Calculated properties

tetragonal MoSi<sub>2</sub> (space group I4/mmm), freestanding (101) thin film (t = 1.19 nm), slab of 12 atomic layers cleaved to leave Si 0.99 Å above the underlying Mo plane on each face, upper face carrying an ordered array of 7.4 H adatoms per nm² by PBEsol on rescaled r2SCAN geometries (remark: not checked against measurements) => adsorption energy per H atom relative to ½ H<sub>2</sub> (negative = bound, no ZPE) -0.64 eV